Simulation summary

crystal & case & method & remark & effective correlation energy U_eff at charge state -1 [eV] \\
\hline
interstitial C near the interface of SiO2 on 4H-SiC(11-20) & 0.9 Å into the amorphous SiO2 from interface 1, bonded to 1 C + 2 Si at charge +2, bonded to 1 C + 2 Si at charge -2 & HISS & one site in one model; includes a wider rearrangement of the stack; the defect moves or rebonds away from this site; not converged with the cell's size; the same calculation in HSE06 missed its lab check & 0.69 \\